First-principles data

NiPdTl$_{12}$ intermetallic (I4/mmm)
functional: vdW-DF3-opt2
remark: doubtful: the cell and its end members may not have kept one structure
energy of mixing from PdTl6 and NiTl6 in the P4/mmm structure: 0.258 meV/atom